Crystal & Space group & System & Method & Remark & Result \\
\hline
BiSbSeTe2 & - & sheet & r²SCAN+rVV10 & doubtful & ionization potential 5.31 eV \\
V2Cl3Br3 & P-62m & - & LDA & doubtful: it includes the strain energy of another functional's geometry & formation energy from the elements -1.42 eV atom⁻¹ \\
PdCa₂ & P-62m & - & PBEsol & - & formation energy from the elements -0.49 eV atom⁻¹ \\
PNO & I212121 & neutral P vacancy, 48-atom cell, from the pure elements & r²SCAN+rVV10 & - & energy of formation 9.13 eV \\
Hg₆Cd₄Se₄TeS₅ & Pm & - & PBEsol & - & ΔH_mix relative to Cd₂Hg₃Se₂Te₃ (R3m) and Cd₂Hg₃Se₂S₃ (R3m) 16.75 meV per atom \\
Ga₂BaB₂O₇ & R32 & - & mTASK & - & strong optical absorption onset E_onset at 10 μm⁻¹ 7.816 eV; spectral reflectance at 589 nm 3.878 %; optical constant n at 589 nm 1.490; k (589 nm) 0.000; optical constant n at 193 nm 1.635; k (193 nm) 0.000 \\
V3Zn2N & P4132 & (001) surface, 9.7 Å film & AM05 & - & work function Φ 3.38 eV \\
Ga₃InZn₄Ca₂ & P-4m2 & Sn substituting for In, 1 out of 4 & PBEsol & - & density of states within about 0.4 eV of the Fermi energy 0.328 states/eV per atom \\
La2IrRu2Ni & C2/m & - & SevenNet-l3i5 (machine-learned potential) & - & bulk modulus B 132 GPa \\
NiCo2Te4 & I41/amd & neutral Ni-on-Co antisite, 28-atom cell & r2SCAN & - & density of states within about 0.4 eV of the Fermi energy 0.397 states/eV per atom \\
GaRhY & Pnma & (010) surface, 6.4 Å thin film & PBEsol & - & density of states within about 0.2 eV of the Fermi energy 0.593 states/eV per atom \\
AuPdLaCa & F-43m & (110) surface, 7.6 Å thin film & r²SCAN+SOC & - & work function Φ 2.88 eV \\
GaFeRuHf & F-43m & - & r2SCAN & - & lattice parameter a 6.141 Å \\
RhSrGe₂Si & I4mm & - & HISS & - & density of states within about 0.4 eV of the Fermi energy 0.297 states/eV per atom \\
GaFeZr₄ & P4/mcc & (110) surface, 9.1 Å thin film & HISS & doubtful: it includes the strain energy of another functional's geometry & E_surf 1.54 J m⁻² \\
GaZn₃Hf₂ & Pmm2 & Au substituting for Zn (next to 2 Ga and 1 Zn), 1 out of 18 & r²SCAN-L & - & density of states within about 0.4 eV of the Fermi energy 0.457 states/eV per atom \\